Calculated properties

Compound  Symmetry  Functional  Remark  Heat of formation [eV/atom]
La-Ag-Zn compound LaAg3Zn  Cm, No. 8  r2SCAN+SOC  -  -0.2
yttrium scandium indium nitride (YSc3In2N6)  P3m1, No. 156  optB86b-vdW  doubtful: it includes the strain energy of another functional's geometry  -1.3
AuSnIn2  Pm  LDA  -  -0.1
Ca2Cu2SiGe  P-6m2  PET-OMAD-S (machine-learned potential)  -  -0.4
MgSn2S3  I4/mmm  LDA  -  -0.8
ordered Y2Se1.5S1.5  Pmc21, No. 26  rev-vdW-DF2  doubtful: it includes the strain energy of another functional's geometry  -2.1
SrSnSSe  P4/mmm  PBEsol  -  -1.3
Ru-Ir-Au compound RuIrAu2  I-4m2, No. 119  r2SCAN  -  0.4
indium cadmium vanadium bromide (InCdVBr6)  P312, No. 149  LDA  -  -1.1
SrPtGa3  I4mm  PET-OMAD-S (machine-learned potential)  -  -0.7
dipotassium cyanamide  C2/m, No. 12  SCAN+rVV10  -  -0.7
ordered NbZr0.5Ti0.5N2  P3m1, No. 156  HSE06  doubtful: it includes the strain energy of another functional's geometry  -1.5
Nb-W-Zn compound Nb2WZn  P4/mmm, No. 123  PBEsol  -  0.0
RhCdAuZn3  I4/mmm  vdW-DF-C09  doubtful: it includes the strain energy of another functional's geometry  -0.2
NaTlCu2Te2  P-3m1  r2SCAN  -  -0.4
LuTi2Al3Ga  Fmm2  PBEsol  -  -0.5
Ba2CaMgZn2Se6  C2/m  SCAN  doubtful: it includes the strain energy of another functional's geometry  -1.6
Ca3InO  Pm-3m  r2SCAN  -  -1.6
Zn-Rh compound ZnRh3  I4/mmm, No. 139  optB88-vdW  -  -0.2
ordered Ga0.2In0.8As0.6P0.4  R3m, No. 160  TPSS  doubtful: it includes the strain energy of another functional's geometry  -0.2
ordered In0.75Ga0.25P0.75As0.25  Cm, No. 8  r2SCAN  -  -0.4
Cd5ZnS5Te  Cm  PET-OMat-S (machine-learned potential)  -  -0.5
lithium tin lead bromide (Li2SnPbBr6)  Pm, No. 6  r2SCAN+rVV10  -  -1.4
Ca2SrCl6  P-62m  MACE-MPA-0+D3(BJ) (machine-learned potential)  -  -2.6
ordered In0.75Al0.25P0.75As0.25  Pmm2, No. 25  PBEsol+D3  doubtful: it includes the strain energy of another functional's geometry  -0.3
VW2CN2  C2, No. 5  LDA  doubtful: it includes the strain energy of another functional's geometry  -0.8
WIr2Ga  P4/mmm  BEEF-vdW  -  -0.4
ordered KAuSe0.5Te0.25S0.25  Imm2, No. 44  HSE06  -  -0.8
ordered Mo2Si0.75Ge0.25  P422, No. 89  PET-MAD-S 1.6 (machine-learned potential)  -  -0.2
Pd-Ni-Al compound Pd2NiAl3  P4/mmm, No. 123  r2SCAN+rVV10  -  -0.8
ordered Ba0.75Ca0.25Se  Cmmm, No. 65  PET-OMat-S+D3(BJ) (machine-learned potential)  -  -2.0
ScYN2  Cmmm  PBEsol  -  -1.9